Simulation summary

RhF on B-precovered Rh(111) (23.8 B/nm²), lateral cell area: 1.01 nm² by rev-vdW-DF2 (remark: this method missed its lab check on clean surfaces; the surface itself rearranges; a bond is so stretched that an adsorbate may be little more than its pieces; the layer rearranges into a lower form than its reference; the layer has a lower arrangement that the search missed) => formation energy relative to Rh(s), HF(g) and H2(g) -0.92 eV, change in E_ads with respect to the pristine surface (positive = less strongly bound) -1.95 eV
CCCHCCHCC(ads) on Ru(10-15) by rev-vdW-DF2 (remark: this method missed its lab check) => formation energy referenced to gas-phase CH4 and H2 7.21 eV
CH2CH(C)O adsorbed on Mo(111) by optB88-vdW//rev-vdW-DF2 (remark: the same calculation in rev-vdW-DF2 missed its lab check) => formation energy E_f with respect to gaseous CH4, H2O and H2 1.79 eV
Cl interstitial defect in a low-density amorphous InGaZnO4 network (5.24 g cm⁻³), relative to ½Cl2 with E_F at the conduction band minimum, for a site whose q = -1 configuration is chloride, Cl bridging two Zn atoms at 2.31 and 2.36 Å by hybrid DFT (HSE06) (remark: a learned potential made the glass; not checked against measurements; one site in one model) => charged-state formation energy (q = -1) -1.59 eV